r2SCAN+rVV10//rev-vdW-DF2 run on reaction Ta((CH3)3CN)(N(CH3)2)2(NH2)* → Ta((CH3)3CN)(HN(CH3)2)(N(CH3)2)(NH)* on N-terminated ε-TaN(10-11) (remark: the same calculation in rev-vdW-DF2 missed its lab check) finished: forward activation barrier from the adsorbed reactant = 0.95 eV